Simulation summary

We ran DD-PBE0 on HSE06 geometries on the vacancy-indium pair (VN–InGa) in gallium nitride (GaN) (charge +2, spin 1/2, about Cs symmetry, nucleus: Ga with 4 N at 1.92 to 1.99 Å, 6.33 Å from the atom with the most spin, mean of 2 alike) and found that its ⁶⁹Ga quadrupole coupling constant is 14.7 MHz and its spin-up minus spin-down electron count in the atom's Voronoi cell is 0.002 electrons. We ran DD-PBE0 on HSE06 geometries on the vacancy-lithium pair (VO–LiGa) in β-Ga2O3 (charge -1, spin 1/2, on the O site with 3 Ga at a mean 1.91 Å and the Ga site with 6 O at a mean 2.00 Å, about C1 symmetry, nucleus: Ga with 3 O at 1.85 to 1.90 Å, with the most spin) (remark: this charge is never the stable one) and found that its ⁶⁹Ga quadrupole coupling constant is -11.7 MHz and its spin-up minus spin-down electron count in the atom's Voronoi cell is 0.526 electrons. We ran DD-PBE0 on HSE06 geometries on the nitrogen-gallium pair (NO–GaIn) in c-In2O3 (charge +3, spin 1, on the In site with 6 O at a mean 2.19 Å, about C1 symmetry, nucleus: Ga with 4 O at 1.89 to 1.97 Å and 1 N at 2.06 Å, part of the defect, 2.06 Å from the atom with the most spin) (remark: the ground state is unsure) and found that its ⁶⁹Ga quadrupole coupling constant is 50.7 MHz and its spin-up minus spin-down electron count in the atom's Voronoi cell is 0.044 electrons.